First-principles data

Q: What does r2SCAN on r2SCAN+rVV10 geometries give for hexagonal 2H-MoS2 (P63/mmc) with S sites 1% occupied by Cl (3.7×10²⁰ dopants/cm³) (bulk vdW solid, neutral dopant array, undoped-host lattice parameters from r2SCAN+rVV10, site point group m, SOC off) (remark: not checked against measurements; another form is close in energy, and other methods may prefer it)?
A: The shift of the valence band edge on doping (aligned at the host's cores) is -0.008 eV, the spectral weight kept by the valence band edge is 99 %, the share of the valence band edge on Cl is 0.1 %, the spin splitting of the valence band edge (minority minus majority) is 0.010 eV, the shift of the conduction band edge on doping (aligned at the host's cores) is -0.016 eV and the spectral weight kept by the conduction band edge is 85 %.

Q: What does HISS give for an Ag atom occupying a Zr lattice site in monoclinic ZrO2 (N↑ − N↓ equivalent to 1 μB at q = 0 and 0 μB at q = -1) (remark: one charge is never the lowest (negative U); the same atoms are lower as another defect; such values missed their lab check)?
A: The emission width at 0 K (electron capture at charge 0) is 0.62 eV.

Q: What does r2SCAN give for an In atom (bonded to 4 O and 1 H; to 5 O without the defect; 1.91 Å from the defect) at an O vacancy holding one H (charge -1; as H on metal; the missing O was bonded to 2 In and 2 Zn; nearest metals Zn at 1.9 Å, In at 1.9 Å, Zn at 2.4 Å, In at 2.6 Å and Zn at 3.0 Å) in amorphous oxide of In and Zn in the atomic ratio 1:2 (remark: such values missed their lab check, which had only other elements; a learned potential made the glass; it may ionize in a larger cell; metals trap two of the electrons, and in HSE06 such forms are almost never as stable as charge +1; the sign means little, as η is near 1)?
A: The quadrupole coupling C_Q of ¹¹⁵In is 148 MHz and the field-gradient asymmetry η is 0.98.

Task: estimate the rev-vdW-DF2 result for CH3 adsorbed on Si-terminated C54-TiSi2(111) precovered with 10.3 Cl per nm² (1.36 nm² cell) (remark: the surface itself rearranges; the layer rearranges into a lower form than its reference; an adsorbed state may be short-lived; the layer has a lower arrangement that the search missed; may include a further rebuilding of the surface).
Answer: shortest bond from adsorbate C to surface Si 1.90 Å and C-H bond length within the adsorbate 1.10 Å

Q: What does r2SCAN+rVV10 give for an unsupported (100) thin film of β-phase (C2/m) Ga2O3 with a thickness of 6 cation layers (indexed with a 12.2 × 3.0 × 5.8 Å unit cell, 2×1 lateral cell, unpassivated faces, 2 Zn at Ga sites plus 1 vacant O site per 35 Å² cell, dopants in the next-to-outermost cation layer) (remark: not checked against measurements)?
A: The mean effective coordination number of Zn is 3.9, the mean bond length of Zn is 1.948 Å, the mean Bader charge of Zn is 1.31 e, the shortest distance from Zn to Zn is 2.98 Å, the shortest distance from Zn to O vacancy is 2.04 Å and the mean change in the bond vectors far from the dopants is 0.00 Å.

Q: What does PBEsol on r2SCAN geometries give for vacancy-mediated migration of Cd in Al3Sc in #221 (on the Al sublattice, in a pair with one Al vacancy) (remark: the same calculation in r2SCAN missed its lab check)?
A: The activation energy of diffusion at a fixed vacancy concentration is 0.99 eV.

Task: estimate the r2SCAN+rVV10 result for the reaction Ta-N + HBr → Ta-Br + H-N of one molecule with one Ta-N bond in Ta3N5 in the amorphous state (one representative bond, d(Ta–N) = 2.18 Å, forming ∠Ta–N–Ta = 92° and 95°, attacked Ta bound to 6 N, leaving N to 3 Ta) (remark: this method missed its lab check on reaction energies; a learned potential made the glass; other bonds change too; the search is unsure in glasses with a metal; the molecule falls apart with no barrier; the attacked bond doesn't fully break; the energy may include a settling of the glass).
Answer: free energy of reaction (each gas at 1 bar, 25 °C) 2.81 eV, free energy of reaction (each gas at 1 bar, 400 °C) 3.48 eV and free energy of reaction (each gas at 1 bar, 900 °C) 4.34 eV

Q: What does BEEF-vdW on rescaled rev-vdW-DF2 geometries give for O in-diffusion at Si/Ti-terminated Ti5Si3(0001) (adsorbed oxygen at 4.2 atoms per nm² (2 per cell), only the most loosely bound atom below the surface, moving from its most favorable site at most 2.15 Å deep to the most favorable one between 2.15 and 4.3 Å deep) (remark: not checked against measurements)?
A: The overall barrier (without zero-point energy) is 2.04 eV.

Task: estimate the LAK with a full core hole on r2SCAN geometries result for an O atom (neighbours Zn at 1.87 Å (which has 3 O), Zn at 1.89 Å (4 O), Zn at 1.89 Å (4 O), Zn at 2.20 Å (5 O); 3.66 Å from the defect) at an O vacancy (charge +2; the missing O was bonded to 4 Zn; nearest metals Zn at 2.3 Å, Zn at 2.4 Å, Zn at 2.6 Å, Zn at 3.3 Å and Zn at 3.4 Å) in amorphous Ga-Zn oxide (Ga:Zn = 1:5) (1 eV broadening, energy scale calibrated to ZnO's measured peak) (remark: not checked against measurements; a learned potential made the glass).
Answer: peak cross-section of the O K-edge absorption (1st of 4 peaks) 0.95 Mb, peak cross-section of the O K-edge absorption (2nd of 4 peaks) 0.78 Mb, peak cross-section of the O K-edge absorption (3rd of 4 peaks) 0.60 Mb and peak cross-section of the O K-edge absorption (4th of 4 peaks) 0.48 Mb

Task: estimate the r2SCAN+rVV10 result for fluorinated anatase TiO2(001), with 4.7 terminal F per nm², after adsorbing 0.8 HF per nm² (1.28 nm² cell) (remark: a rebuilt layer, which a real surface needn't reach).
Answer: mean Bader charge (added F bonded to 2 Ti) -0.73 e and mean F-Ti bond length (added F bonded to 2 Ti) 1.999 Å

Task: estimate the r2SCAN+rVV10 on rescaled r2SCAN geometries result for Cl trapped at a vacancy of N in Ti2AlN in P63/mmc (Cl next to 6 Ti) (remark: not checked against measurements).
Answer: binding energy of interstitial Cl to the vacancy (positive if they attract, without zero-point energy) 2.51 eV and binding energy of interstitial Cl to the vacancy (positive if they attract, with zero-point energy from r2SCAN) 2.49 eV

Task: estimate the r2SCAN result for an O atom (bonded to 1 In, 1 Ga and 1 Zn; 3.88 Å from the defect) at interstitial H (charge +1; as a hydroxyl; nearest metals Ga at 2.4 Å, Ga at 2.5 Å, Zn at 2.9 Å, In at 3.1 Å and Ga at 3.2 Å) in In-Ga-Zn oxide (amorphous, 1:2:1 metal atomic ratio) (remark: such values missed their lab check; a learned potential made the glass).
Answer: quadrupole coupling C_Q of ¹⁷O 5.17 MHz and field-gradient asymmetry η 0.48